First-principles data

compound, space group, functional, density of states within about 0.2 eV of the Fermi level [states/eV per atom], mean Fermi velocity [10⁵ m/s], shear modulus (Hill average) [GPa], Young's modulus (Hill average) [GPa], elastic constant C11 [GPa], elastic constant C12 [GPa]
CaAg, Pm-3m, LDA, 0.705, 6.559, 21.36, 56.03, 69.95, 39.34